Calculated properties

[PBE+U] SrCr2Ge2O8 (P-3): net magnetization = 0.00 μB/atom